Computed values

RuMoGe2 (P21) by rVV10 -> theoretical energy gap 0.00 eV